DFT results

With PET-MAD-S 1.6+D3(BJ) (machine-learned potential), we obtain for rhombohedral HgZnSSe in R3m, #160 (-3% biaxial strain in the (0001) plane) a lowest ω_opt(Γ) (< 0 if imaginary) of 23.77 cm^-1.
With PET-OMat-S (machine-learned potential), we obtain for trigonal TiCo₂PtSi₅ in P3m1, #156 a lowest ω_opt(Γ) (< 0 if imaginary) of 78.68 cm^-1.
Calculations on tetragonal In₄AlP₃Sb₂ in I4̄m2, #119 with MACE-MPA-0 (machine-learned potential) yield a lowest ω_opt(Γ) (< 0 if imaginary) of 45.26 cm^-1.
Calculations on rhombohedral ZnSc₂O in R3̄m, #166 with HSE12 yield a lowest ω_opt(Γ) (< 0 if imaginary) of 141.5 cm^-1.
With PET-OMat-S (machine-learned potential), we obtain for monoclinic Zr₃Pd₂Si₄ in C2/m, #12 a lowest ω_opt(Γ) (< 0 if imaginary) of 95.34 cm^-1.
With PBEsol+U, we obtain for RbNiO6I in P312 a lowest ω_opt(Γ) (< 0 if imaginary) of 69.57 cm^-1.
Calculations on tetragonal ScTiFe₂C in P4/mmm, #123 with PET-OMat-S (machine-learned potential) yield a lowest ω_opt(Γ) (< 0 if imaginary) of 104.9 cm^-1.
With SevenNet-0 (machine-learned potential), we obtain for HfAuCuIn in F-43m a lowest ω_opt(Γ) (< 0 if imaginary) of 82.62 cm^-1.
Calculations on tetragonal ZrGaAl₂ in P4/mmm, #123 with vdW-DF2 yield a lowest ω_opt(Γ) (< 0 if imaginary) of 98.28 cm^-1.
With PBEsol, we obtain for monoclinic Fe₂Te₃O₁₂ in P2₁/c, #14 (remark: not the ground state) a lowest ω_opt(Γ) (< 0 if imaginary) of 30.63 cm^-1.
With revPBE0, we obtain for orthorhombic K₂UO₄ in Cmmm, #65 a lowest ω_opt(Γ) (< 0 if imaginary) of 66.73 cm^-1.
With PBEsol, we obtain for tetragonal Fr₂NaLiSe₂ in P4̄m2, #115 a lowest ω_opt(Γ) (< 0 if imaginary) of 39.75 cm^-1, a mean high-frequency relative permittivity of 4.753 and a mean long-wavelength refractive index of 2.180.
With EAM (force field), we obtain for tetragonal FeNi₉Pd₂ in P4/mmm, #123 a lowest ω_opt(Γ) (< 0 if imaginary) of 93.98 cm^-1.
With PET-OMat-S (machine-learned potential), we obtain for trigonal Ni₃In₂ in P3̄m1, #164 a lowest ω_opt(Γ) (< 0 if imaginary) of 101.2 cm^-1.
Calculations on tetragonal Ni₃Ag₂Cu₂ in I4mm, #107 with SevenNet-l3i5 (machine-learned potential) yield a lowest ω_opt(Γ) (< 0 if imaginary) of 59.82 cm^-1.
Calculations on Mo3GaC2 in P63/mmc with PBEsol yield a lowest ω_opt(Γ) (< 0 if imaginary) of 54.18 cm^-1.